HSE06 run on cubic cesium sodium ytterbium chloride (Cs2NaYbCl6) [Fm-3m, No. 225], Ca_Na, site fraction 1/4 finished: substitution energy E_sub = -5.34 eV
PET-OMat-S (machine-learned potential) run on 6R-TaSe2 [R3m, No. 160], Cl_Se (site 2 of 4), site fraction 1/16 (remark: doubtful: it includes the strain energy of another functional's geometry) finished: substitution energy E_sub = -0.74 eV
LDA run on monoclinic ordered In0.2Ga0.8N [Cm, No. 8], Si_Ga (site 3 of 4), site fraction 1/12 (remark: doubtful: it includes the strain energy of another functional's geometry) finished: substitution energy E_sub = -0.59 eV
HSE06 run on rhombohedral titanium aluminum hafnium carbide (Ti2Al2Hf2C5) [R-3m, No. 166], O_C (5-fold site), site fraction 1/15 finished: substitution energy E_sub = -3.69 eV
PBEsol run on triclinic Ag-Cu compound AgCu19 [P-1, No. 2], Li_Cu (site 9 of 10), site fraction 1/38 finished: substitution energy E_sub = -0.08 eV
r2SCAN run on A15 Mo3Sn, Ta_Sn, site fraction 1/8 finished: substitution energy E_sub = -0.04 eV
r2SCAN run on CaTl2O4 [Cmcm], Mg substituting for Ca, 1 in 6 finished: substitution energy E_sub = 1.86 eV
HSE06 run on monoclinic barium aluminum telluride (Ba2AlTe4) [P21/m, No. 11], I_Te (site 1 of 3), site fraction 1/16 (remark: doubtful: this method may have relaxed the cell to another structure than the given one) finished: substitution energy E_sub = -0.29 eV